Simulation summary

1. MnFe₃Co(100) surface in Imm2, #44, 3.6 Å thin film: PBEsol (remark: doubtful) mean nearest-neighbour distance 2.349 Å, slab thickness between the outermost nuclei 2.798 Å, smallest interatomic separation 2.270 Å
2. RaCd₂P₂(112̄0) surface in P3̄m1, #164, 11.0 Å thin film: PBEsol EA 3.4 eV
3. Ru₄Ir in P6̄m2, #187, ruthenium-site palladium (site 1 of 5), 4.17% Pd substitution: r²SCAN DOS near E_F (about ±0.4 eV) 0.828 states/eV per atom
4. NiSiO₃ in C2/c, #15, neutral oxygen-site vacancy (site 1 of 3), cell size N_atoms = 40: r²SCAN (remark: doubtful: the run may have ended in a false, metastable or unconverged electronic or spin state) theoretical max. energy gap near E_F 0.899 eV, theoretical HOMO-LUMO energy gap ΔE_HL 0.899 eV
5. FrScSe₂ in P6₃/mmc, #194, francium-site rubidium, 1 of 8 replaced: LDA (remark: doubtful: it includes the strain energy of another functional's geometry) substitutional energy -0.2 eV
6. Sr2Ir3CuGa4 in P-4m2: r²SCAN unit cell dimension a 4.295 Å, c-axis length 10.28 Å
7. Cd3HgS4 in Amm2: HSE06 electron effective mass m* 0.14 m₀
8. Sc₃ZrSn₂N₂ in P3m1, #156, neutral nitrogen-site vacancy (next to 3 Sc and 3 Zr), relative to the pure elements, supercell of 32 atoms: r²SCAN E_f 4.7 eV